ordered Mg<sub>0.5</sub>Zn<sub>0.5</sub>Se [P-4m2], Pb<sub>Mg</sub>, ordered structure, atoms exchanged with the bulk elements by r2SCAN+rVV10 with HSE06 band edges (remark: not checked against measurements) -> formation energy for E<sub>F</sub> in the middle of the band gap 2.82 eV, thermodynamically stable charge state at E<sub>F</sub> = E<sub>VBM</sub> + E<sub>g</sub>/2 0.00 e
ordered Hf<sub>0.5</sub>Zr<sub>0.5</sub>O<sub>2</sub> [Cmmm], Sc<sub>Zr</sub>, chemical potentials referenced to the elemental phases by r2SCAN with HSE06 band edges (remark: not checked against measurements) -> formation energy for E<sub>F</sub> in the middle of the band gap 0.64 eV, thermodynamically stable charge state at E<sub>F</sub> = E<sub>VBM</sub> + E<sub>g</sub>/2 -1 e